First-principles data

| Formula | Space group | System | Method | Remark | Result |
|---|---|---|---|---|---|
| the gas-phase oxidative addition IrCl3 + CH3CH2I → Ir(C2H5)Cl3I | - | - | transition-state theory with Eckart tunneling on r2SCAN-D4//ωB97X-D3(BJ) | the same calculation in ωB97M-V missed its lab check on rates; part of the path wasn't followed, so the barrier may be higher; needs a change of spin, so may be far slower; another path, which needs no crossing of spins, may set the rate; overstated, as the saddle lies below the reactants; may be far slower at low pressure; strong spin-orbit coupling is left out; backside and radical paths weren't searched | log10 of the rate constant in cm³ molecule⁻¹ s⁻¹ (100 °C, singlet path, high-pressure limit) -11.3; log10 of the rate constant in cm³ molecule⁻¹ s⁻¹ (200 °C, singlet path, high-pressure limit) -12.3; log10 of the rate constant in cm³ molecule⁻¹ s⁻¹ (300 °C, singlet path, high-pressure limit) -12.9; log10 of the rate constant in cm³ molecule⁻¹ s⁻¹ (400 °C, singlet path, high-pressure limit) -13.3 |
| Ru(0001), with a quarter layer of O in hcp hollows (2×2) | - | O atom (bonded to C and Hf, and to Ru of the surface; one of 2 alike) of intact adsorbed Hf(OtBu)4, coverage 0.57 per nm² | r2SCAN ΔSCF on r2SCAN+rVV10 geometries | not checked against measurements; a bond of the surface opens | core-level O 1s binding-energy shift (relative to O bonded to C and Hf in gaseous Hf(OtBu)4, after adding the adsorbate-free surface's work function) -0.72 eV; initial-state part of the O 1s shift (relative to O bonded to C and Hf in gaseous Hf(OtBu)4, after adding the adsorbate-free surface's work function) 1.58 eV; final-state (screening) part of the O 1s shift (relative to O bonded to C and Hf in gaseous Hf(OtBu)4, after adding the adsorbate-free surface's work function) -2.30 eV |
| reaction Cu(P(CH3)3)(acac)* → Cu(acac)* + P(CH3)3* on Al-terminated θ-CuAl2(001) precovered with 2.7 CH3CH(CH2)CH3 per nm² | - | 1.83 nm² cell, acac: acetylacetonate | optB88-vdW//rev-vdW-DF2 | the same calculation in rev-vdW-DF2 missed its lab check on clean surfaces' barriers; the saddle has no imaginary mode on a rigid slab; the surface itself rearranges; the search may have missed a lower arrangement of the layer; the clean surface's value is doubtful; further bonds break past the saddle | energy of the transition state less that on the clean surface, both relative to the gas 0.12 eV |
| GaAs | F-43m | Ge on Ga's site at the Ga core of the perfect 60° dislocation, Burgers vector 1/2⟨110⟩, line along ⟨110⟩, glide plane (111), core structure: glide set, with a 5/7 ring and a single period, one defect per 16.0 Å of line | DFT-r2SCAN | - | distance from Ge to its nearest atom (in the bulk, charge +1) 2.46 Å; Löwdin charge of Ge (in the bulk, charge +1) 0.25 e |
| saddle point for the gas-phase WBr5 + CH3OH → W(CH3O)Br4 + HBr protonolysis reaction | - | doublet path | ωB97X-D3(BJ) | - | magnitude of the imaginary frequency 870 cm-1; total Hirshfeld charge on the first reactant's atoms -0.10 e; net spin population on the first reactant's atoms 1.00 |
| near-interface interstitial O atom in the HfO2-on-GaN(0001) stack | - | 1.0 Å into the amorphous HfO2 from interface 1, the Ga face, (0001), of GaN against HfO2, bonded to 2 Ga + 1 N at charge +2, bonded to 1 Ga + 2 Hf at charge -2 | DFT-HSE06 | one site in one model; its depth differs with its charge | net spin moment (charge state +1) 1 μB; length of the O atom's shortest bond, to N (charge state +1) 1.347 Å; intrinsic atomic orbital (IAO) charge of the O atom (charge state +1) -0.40 e; largest Hirshfeld spin of one atom, on N (charge state +1) 0.65 μB |
| gaseous Zr(OMe)4(PH3) | - | name: tetramethoxo(phosphine)zirconium | binary-encounter-Bethe (BEB) theory on Hartree-Fock orbitals with an ωB97M-V threshold | not checked against measurements | electron-impact ionization rate coefficient (Maxwellian electrons, kT = 2 eV) 4.4e-16 m³/s; electron-impact ionization rate coefficient (Maxwellian electrons, kT = 3 eV) 3.9e-15 m³/s; electron-impact ionization rate coefficient (Maxwellian electrons, kT = 5 eV) 2.8e-14 m³/s; electron-impact ionization rate coefficient (Maxwellian electrons, kT = 10 eV) 1.6e-13 m³/s |
| dangling bond on a Ge atom back-bonded to three Ge atoms, with H added, near the interface between GeO2 and Ge(110) | - | 0.9 Å into the Ge from interface 1 | DFT-HSE06 | one site in one model; a lower structure may be missing; not checked against measurements | binding energy (positive if bound) relative to a free H atom (charge 0 before and after) 3.10 eV; binding energy (positive if bound) relative to a free H atom (Fermi level at the VBM of Ge) 3.10 eV; binding energy (positive if bound) relative to a free H atom (Fermi level at mid-gap of Ge) 2.87 eV; binding energy (positive if bound) relative to a free H atom (Fermi level at the CBM of Ge) 2.54 eV |
| monoclinic HfO2 | P21/c | Nb on Hf's site next to interstitial H, net spin 0 μB at charge +2 and 1 μB at charge +1, in a metastable form at charge +1 | DD-r2SCAN | the pair isn't bound at some charges; such values missed their lab check | relaxation energy (charge +2, from the geometry of charge +1) 0.95 eV; Huang Rhys factor (charge +2, from the geometry of charge +1) 15; effective phonon energy (charge +2, along the +2/+1 configuration coordinate) 57 meV; relaxation energy (charge +1, from the geometry of charge +2) 0.97 eV; Huang Rhys factor (charge +1, from the geometry of charge +2) 16; effective phonon energy (charge +1, along the +2/+1 configuration coordinate) 56 meV |
| bare (0001) surface of α-Al2O3 | - | reaction WF5* → WF4* + F* (further dissociation; following WF6 → WF5* + F*; the grafted W is bonded to three O of the surface), 1.37 nm² cell | transition-state theory on ωB97M-V//r2SCAN+rVV10 | not checked against measurements; a lower path may exist; the starting surface has a lower form | log10 of the rate constant of crossing the barrier in s⁻¹ (100 °C) 11.8; log10 of the rate constant of crossing the barrier in s⁻¹ (200 °C) 12.0 |
| the reaction Al(acac)Cl* → Al(acac)* + Cl* on Al-terminated Ni2Al3(10-11) | - | acac: acetylacetonate | rev-vdW-DF2 | this method missed its lab check; the saddle has no imaginary mode on a rigid slab | activation barrier from the adsorbed reactant 0.61 eV |
| rhombohedral lanthanum aluminium oxide | R-3c | Sr substituting for La neighboring Mg substituting for Al, in its lowest form at each charge | DD-r2SCAN | rough, as the host's stress is far from linear; the pair may not be bound; not checked against measurements | relaxation volume (charge -2, Fermi level at the valence band top) 7.8 Å³; relaxation volume (charge -2, Fermi level at the conduction band bottom) 10.5 Å³; slope of the formation energy with tensile biaxial strain in the (001) plane (charge -2, Fermi level at the valence band top) -146 meV/%; slope of the formation energy with tensile strain under uniaxial stress along [100] (charge -2, Fermi level at the valence band top, minimum over orientations) -48 meV/%; slope of the formation energy with tensile strain under uniaxial stress along [100] (charge -2, Fermi level at the valence band top, maximum over orientations) -27 meV/% |
| α-quartz silicon(IV) oxide | - | Re substituting for Si, charge 0, spin 1/2, about C2 symmetry, nucleus: O with 2 Si at 1.61 to 1.62 Å, 3.47 Å from the atom with the most spin, mean of 2 alike | r2SCAN on HSE06 geometries | in a test radical the isotropic part was over 25% off the all-electron value | isotropic ¹⁷O hyperfine coupling a -0.21 MHz; axial ¹⁷O hyperfine coupling b (A∥ = a + 2b) -0.30 MHz |
| aluminium nitride | - | Zr substituting for Al, charge -1, 2 unpaired electrons, no free-carrier scattering, 1e20 defects/cm³ | PBEsol (partly with r2SCAN force constants) + T-matrix and Boltzmann transport | the same calculation in r2SCAN missed its lab check on dopants that give free carriers; leaves out scattering by the defect's spin or reorientation; from a small supercell, whose images affect the defect strongly | mean phonon-defect scattering rate from the mass change alone (2 THz) 0.98 ns⁻¹; mean phonon-defect scattering rate from the mass change alone (3 THz) 7.7 ns⁻¹; mean phonon-defect scattering rate from the mass change alone (4 THz) 53 ns⁻¹; mean phonon-defect scattering rate from the mass change alone (6 THz) 150 ns⁻¹; mean phonon-defect scattering rate from the mass change alone (8 THz) 63 ns⁻¹; mean phonon-defect scattering rate from the mass change alone (12 THz) 58 ns⁻¹ |
| O-covered W(110) (0.50 ML, threefold sites, 2×1) | - | surface W atom (bonded to 2 O and 10 W, and to N of the adsorbate; 1.1 Å below the adsorbate-free surface's top heavy atom) beside the adsorbed product of the step NH3 → NH2* + H* (NH3 dissociates at a bond to H), coverage 0.88 per nm² | PBEsol ΔSCF on r2SCAN+rVV10 geometries | its lab check passed, but had no case like this; the product may have lower forms | core-level W 4f7/2 binding energy (from the Fermi level, calibrated to one measured line) 31.80 eV; core-level W 4f7/2 binding-energy shift (relative to the substrate's own line) 0.41 eV |
| O interstitial in amorphous In-Ga-Zn-O (In:Ga:Zn = 2:1:2) | - | at a site where it rests at charge 0 as a peroxide ion, with O bonded to Ga at 1.97 Å, In at 2.24 Å, and O bonded to Zn at 1.98 Å, Zn at 2.00 Å, Zn at 2.43 Å, Fermi level at the conduction band minimum, against ½O2 | DD-PBE0 | a learned potential made the glass; not checked against measurements, and a related check on crystals missed; one site in one model; a lower form exists | formation energy (charge -2) -1.58 eV |